Simulation summary

Calculations on Na3LaBr6 (space group C2, monoclinic) with r2SCAN+rVV10 yield a volume of 31.5 Å³ per atom. Calculations on LiAuF4 (space group C2/m) with r2SCAN yield an electronic permittivity by r2SCAN of 2.56.